DFT results

With r²SCAN+D3(BJ)-ATM, we obtain for Lu_Sc (next to 2 Cu and 10 Si) in CuSc2Si3 (Fmmm) (1 of 12 replaced) a density of states within about 0.4 eV of the Fermi level of 0.321 states/eV per atom.